DFT results

Cd2SSe [Cm, #8], ordered Cm structure with 50% unlike-atom pairs
functional: DFT (r2SCAN)
ΔHf: -0.8 eV/atom